Compound  Symmetry  System  Theory  Bader charge of the Sn atom (defect charge 0) [e]  Bader charge of the Sn atom (defect charge -1) [e]
ordered Ga0.875Al0.125As  F-43m  Sn_As center, ordered alloy, 16e site, 4 Ga neighbours at a mean 2.46 Å  DFT-r2SCAN  -0.07  -0.11